{"formula": "F diffusion along the Σ17 (530)[001] symmetric tilt grain boundary in bcc Mo", "xc": "DFT-r2SCAN", "remark": "this method missed its lab check", "segregation energy from its most stable site in bulk Mo (negative if bound) [eV]": -2.38}
{"formula": "O diffusion along the metastable form of the coincidence interface of Mo(110) with two sheets of graphene", "case": "lattice-matched at 16:22 surface cells with a 6.2° twist, mismatch strain of -0.1% and -2.6% taken up by graphene", "xc": "RPBE+D4", "remark": "the same calculation in r2SCAN missed its lab check; an idealized interface; its electronic state is unsure; its dispersion energy is unsure; some host atoms leave their sites in the lowest form; the clean interface may be only metastable", "segregation energy from its most stable site in bulk Mo (negative if bound) [eV]": -3.92}
{"formula": "H diffusion along the coincidence interface of Mo(110) with Ti-terminated TiN(111)", "case": "matched at 14:13 surface cells, rotated by 0.8°, TiN strained by 0.2% and -2.7%", "xc": "DFT-PBEsol", "remark": "the same calculation in r2SCAN missed its lab check; an idealized interface", "segregation energy from its most stable site in bulk Mo (negative if bound) [eV]": -1.05}
{"formula": "Cl diffusion along the coincidence interface of Mo(110) with Si-terminated 3C-SiC(111)", "case": "6:5 lattice match, 19.5° rotation, strains of 2.3% and 0.2% in SiC", "xc": "DFT-PBEsol", "remark": "the same calculation in r2SCAN missed its lab check; an idealized interface", "segregation energy from its most stable site in bulk Mo (negative if bound) [eV]": -2.11}